Simulation summary

| Crystal | Symmetry | Method | Remark | Result |
|---|---|---|---|---|
| CuFeRh2O5 | P-6m2 | r²SCAN+U | the magnetic order is undecided | maximum on-site magnetic moment 3.73 μB; saturation magnetic polarisation Js 0.19 T; energy of the lowest non-ferromagnetic order relative to the ferromagnetic state -287.8 meV per magnetic atom |
| Ba2CrRuO6 | R-3m | DFT (r2SCAN) | - | maximum on-site magnetic moment 2.06 μB; saturation magnetic polarisation Js 0.00 T; energy of the lowest non-ferromagnetic order relative to the ferromagnetic state -286 meV per magnetic atom |
| MgMn2Rh2P4 | P2_1/m | r²SCAN+rVV10 | - | maximum on-site magnetic moment 3.22 μB; saturation magnetic polarisation Js 0.00 T; spin polarization ratio at the Fermi energy (absolute value) 0.00 %; energy of the lowest non-ferromagnetic order relative to the ferromagnetic state -47 meV per magnetic atom |
| RuV2O5 | C2 | r²SCAN+U | - | maximum on-site magnetic moment 1.44 μB; saturation magnetic polarisation Js 0.35 T; spin polarization ratio at the Fermi energy (absolute value) 100 % |
| LiSr3OsO6 | C2/c | DFT (r2SCAN) | - | maximum on-site magnetic moment 1.41 μB; saturation magnetic polarisation Js 0.00 T; energy of the lowest non-ferromagnetic order relative to the ferromagnetic state -12 meV per magnetic atom |
| CrWF7 | P-1 | r²SCAN+U+rVV10 | the magnetic order is undecided | maximum on-site magnetic moment 2.47 μB; saturation magnetic polarisation Js 0.28 T; energy of the lowest non-ferromagnetic order relative to the ferromagnetic state -2 meV per magnetic atom |
| Y4TiSb5 | R-3m | r²SCAN+rVV10 | the magnetic order is undecided | maximum on-site magnetic moment 0.69 μB; saturation magnetic polarisation Js 0.00 T; spin polarization ratio at the Fermi energy (absolute value) 0.00 %; energy of the lowest non-ferromagnetic order relative to the ferromagnetic state -3 meV per magnetic atom |
| Fe2TaSi | Fm-3m | r²SCAN+rVV10 | - | maximum on-site magnetic moment 1.31 μB; saturation magnetic polarisation Js 0.00 T; spin polarization ratio at the Fermi energy (absolute value) 0.00 %; energy of the lowest non-ferromagnetic order relative to the ferromagnetic state -88 meV per magnetic atom |
| Be4Ni3Al5O16 | P1 | hybrid DFT (HSE06) | the magnetic order is undecided | maximum on-site magnetic moment 0.91 μB; saturation magnetic polarisation Js 0.15 T; energy of the lowest non-ferromagnetic order relative to the ferromagnetic state 0.0 meV per magnetic atom |
| Mn2PtAl | I-4m2 | DFT (r2SCAN) | - | maximum on-site magnetic moment 3.73 μB; saturation magnetic polarisation Js 0.00 T; spin polarization ratio at the Fermi energy (absolute value) 0.00 %; energy of the lowest non-ferromagnetic order relative to the ferromagnetic state -157 meV per magnetic atom |
| Ni2WO5 | P4mm | r²SCAN+U | - | maximum on-site magnetic moment 1.64 μB; saturation magnetic polarisation Js 0.00 T; spin polarization ratio at the Fermi energy (absolute value) 0.00 %; energy of the lowest non-ferromagnetic order relative to the ferromagnetic state -13 meV per magnetic atom |
| CaCu3SnTc3O12 | P2_1/m | r²SCAN+U | the magnetic order is undecided | maximum on-site magnetic moment 1.63 μB; saturation magnetic polarisation Js 0.16 T; energy of the lowest non-ferromagnetic order relative to the ferromagnetic state -160 meV per magnetic atom |
| GeIr2O7 | P2_1/c | r²SCAN+rVV10 | - | maximum on-site magnetic moment 0.28 μB; saturation magnetic polarisation Js 0.00 T; spin polarization ratio at the Fermi energy (absolute value) 0.00 %; energy of the lowest non-ferromagnetic order relative to the ferromagnetic state -11 meV per magnetic atom |
| NiIn3O6 | Pcca | r²SCAN+U | the magnetic order is undecided | maximum on-site magnetic moment 1.64 μB; saturation magnetic polarisation Js 0.10 T; energy of the lowest non-ferromagnetic order relative to the ferromagnetic state 0.0 meV per magnetic atom |
| Co2Mo2Te2O13 | P1 | r²SCAN+U+rVV10 | - | maximum on-site magnetic moment 2.73 μB; saturation magnetic polarisation Js 0.00 T; energy of the lowest non-ferromagnetic order relative to the ferromagnetic state -15 meV per magnetic atom |
| HfFe4Ge2 | P42/mnm | DFT (r2SCAN) | - | maximum on-site magnetic moment 2.58 μB; spin polarization ratio at the Fermi energy (absolute value) 20 %; energy of the lowest non-ferromagnetic order relative to the ferromagnetic state 5 meV per magnetic atom |
| Ca2LuY2Co5C5 | Pmmm | DFT (r2SCAN) | - | maximum on-site magnetic moment 1.62 μB; saturation magnetic polarisation Js 0.00 T; spin polarization ratio at the Fermi energy (absolute value) 0.00 %; energy of the lowest non-ferromagnetic order relative to the ferromagnetic state -68 meV per magnetic atom |
| Yb2MoN4 | Fddd | DFT (r2SCAN) | the magnetic order is undecided | maximum on-site magnetic moment 0.82 μB; saturation magnetic polarisation Js 0.00 T |
| Cr2Pd2Pt | I4/mmm | DFT (r2SCAN) | - | maximum on-site magnetic moment 3.13 μB; saturation magnetic polarisation Js 0.00 T; spin polarization ratio at the Fermi energy (absolute value) 0.00 %; energy of the lowest non-ferromagnetic order relative to the ferromagnetic state -382 meV per magnetic atom |
| FeCrF7 | I4/m | r²SCAN+U+rVV10 | - | maximum on-site magnetic moment 4.05 μB; saturation magnetic polarisation Js 0.00 T; energy of the lowest non-ferromagnetic order relative to the ferromagnetic state -67 meV per magnetic atom |
| Sc3AlCrN5 | R3m | DFT (r2SCAN) | - | maximum on-site magnetic moment 2.31 μB; saturation magnetic polarisation Js 0.00 T; energy of the lowest non-ferromagnetic order relative to the ferromagnetic state -144 meV per magnetic atom |
| InMoO3 | Pnma | r²SCAN+U | - | maximum on-site magnetic moment 1.71 μB; saturation magnetic polarisation Js 0.00 T; energy of the lowest non-ferromagnetic order relative to the ferromagnetic state -48 meV per magnetic atom |
| Y7Si3 | P63mc | DFT (r2SCAN) | the magnetic order is undecided | maximum on-site magnetic moment 0.20 μB; saturation magnetic polarisation Js 0.10 T; spin polarization ratio at the Fermi energy (absolute value) 4 %; energy of the lowest non-ferromagnetic order relative to the ferromagnetic state 2.6 meV per magnetic atom |
| CoAl2Se4 | I-42m | r²SCAN+rVV10 | - | maximum on-site magnetic moment 2.36 μB; saturation magnetic polarisation Js 0.00 T; energy of the lowest non-ferromagnetic order relative to the ferromagnetic state -13 meV per magnetic atom |